DFT results

formula & symmetry & theory & result \\
\hline
CaScPt2Al & I-4m2 & mBEEF & density of states within about 0.2 eV of the Fermi level 0.513 states/eV per atom \\
TaPt & Cmcm & r2SCAN & density of states within about 0.2 eV of the Fermi level 0.808 states/eV per atom; mean Fermi velocity 3.313 10⁵ m/s; shear modulus (Hill average) 64.96 GPa; Young's modulus (Hill average) 179.5 GPa; Drude plasma energy (mean over directions) 4.500 eV; resistivity times mean free path, ρλ (mean over directions) 11.83 10⁻¹⁶ Ω m² \\